Computed values

MnRhP (Pnma) by DFT-HSE06 (remark: doubtful: it includes the strain energy of another functional's geometry) => ΔH_f -0.78 eV/atom
TiHf3Se4Te4 (P3m1), Ti_Te^{0} center (site 2 of 4), vs. pure elements, 36 atoms/cell by rVV10 => ΔE_f 3.04 eV
K2Na2PdPtAs4 (C2/m) by DFT-PBEsol => formation energy referenced to the Cmcm phases of KNaPdAs2 and KNaPtAs2 -2.499 meV per atom
BeNaSb (P6_3/mmc), Ge_Sb center, 1-in-8 replacement by LAK (remark: doubtful: it includes the strain energy of another functional's geometry) => substitutional energy 1.36 eV
HfPd2In (P4/mmm), neutral Hf-on-Pd antisite, 32-atom cell, from the pure elements by MACE-MPA-0 (machine-learned potential) => ΔE_f 1.36 eV
In3Se (R-3m) by EV93 => calculated E_g 0.00 eV
TaCo6Ge6 (P6/mmm), (10-11) surface, 11.2 Å film by DFT-HSE06 => DOS near E_F (about ±0.2 eV) 0.321 states/eV per atom
AlMo, (100) thin film, around 8 angstroms thick, outermost aluminum swapped out for titanium by DFT-r2SCAN => work function φ 4.04 eV
PH4I (P4/nmm), free-standing 2D crystal, 1 ML by rVV10 => EA 2.46 eV
Hf2Co6B (P4/mmm), Zr substituting for Hf, 1 in 8 by DFT-PBEsol => DOS near E_F (about ±0.4 eV) 0.905 states/eV per atom, spin polarization near E_F -37.48 %, cell spin magnetic moment 10.17 μ_B, maximum local spin moment 0.659 μ_B
Ba2Ta2O7 (C2/m), (110) surface, 18.6 Å film by DFT-PBEsol => calculated direct band gap 3.968 eV
PtRh2Sc (P4/mmm), Ag_Rh center, dopant: Ag, 25% by DFT-r2SCAN => DOS near E_F (about ±0.4 eV) 0.726 states/eV per atom
FeTa2K3O9 (P-3m1), V_O^{0} center (next to 1 Fe and 1 Ta), simulation box of 30 atoms by DFT-r2SCAN => cell spin magnetic moment 8 μ_B, maximum local spin moment 3.104 μ_B
CuCN2 (Cmcm), (100) surface, 7.4 Å film by PBEsol+DMFT => calculated E_g 0.00 eV
fluorite-type cobalt disilicide (Fm-3m), Ga_Co center, 1-in-8 replacement by DFT-r2SCAN => unit-cell edge length a 5.372 angstrom, average of the 8 shortest interatomic distances from the doping site 2.492 angstrom, change in average atomic volume 3.260 %
β-distrontium silicate (P2_1/c), Ni_Si center, 1-in-4 replacement by DFT-r2SCAN => calculated largest spacing between adjacent energy levels near the Fermi level 2.599 eV, calculated energy gap between occupied and unoccupied states 0.306 eV
Pd2TiZr (P4/mmm), (1 1 0) surface, 13.0 Å thick film by DFT (LDA) => DOS near E_F (about ±0.2 eV) 1.080 states/eV per atom
InPt5Ge (P4/mmm) by DFT-HSE06 => DOS near E_F (about ±0.4 eV) 0.322 states/eV per atom
MgTl2SnS4 (I-42m), Ga substituting for Sn, 1 in 4 by DFT-HSE06 => substitutional energy 0.46 eV
MoVSi2Ge2 (Aem2) by PET-OMat-S (machine-learned potential) => G_Hill 124.8 GPa, Young's modulus E in the Hill approximation 298.0 GPa, maximum phonon frequency at Γ (simulation cell) 332.1 1/cm, formation energy referenced to the Cmme phases of VMoGe4 and VMoSi4 35.96 meV per atom, ν_H 0.193, polycrystalline longitudinal sound velocity 6.948 km s⁻¹
NbTa7N4 (P3m1), C_N center (site 4 of 4), 1-in-16 replacement by MACE-MPA-0 (machine-learned potential) => substitutional energy 0.85 eV
AlWTi2 (P4/mmm) by PET-MAD-S 1.6 (machine-learned potential) (remark: without LO-TO splitting) => maximum zone-center phonon frequency (no LO-TO splitting) 319 1/cm
HfIn2SiO7 (Cm), (0 1 0) surface, 13.2 Å thick film by HISS (remark: doubtful: it includes the strain energy of another functional's geometry) => surface energy per unit area 1.14 J/m2
LiTlSe2 (I-42d), Ga substituting for Tl, 1 in 8 by sX-LDA => calculated largest spacing between adjacent energy levels near the Fermi level 1.437 eV, calculated energy gap between occupied and unoccupied states 1.437 eV
Sr2RaF6 (I4/mmm) by HLE16 => average electron effective mass 0.70 m_0
FeIn2Se4 (iron diindium tetraselenide) (I-42m), (1 0 1) surface, 10.3 Å thick film by DFT (LDA) => DOS near E_F (about ±0.2 eV) 0.561 states/eV per atom, spin polarization near E_F -99.85 %, maximum local spin moment 3.353 μ_B
YScSb2 (P-3m1) by HSEsol => calculated E_g 0.00 eV
NdP (Fm-3m), (001) surface, 5.8 Å film by DFT-PBEsol => surface energy per unit area 0.77 J/m2
Al6IrSi2 (P-62m), (10-10) surface, 17.3 Å thick film by mBEEF => work function φ 3.94 eV
HgMgS2 (Pna2_1), (0 1 0) surface, 4.1 Å thick film by PET-OMat-S (machine-learned potential) => surface energy per unit area 0.27 J/m2
GeSiC2 (Ama2), (1 0 0) surface, 13.2 Å thick film by DFT (LDA) => work function φ 4.89 eV
Zn5NiPd (P4/mmm) by DFT-PBEsol => unit-cell edge length a 3.997 angstrom, cell length c 6.126 angstrom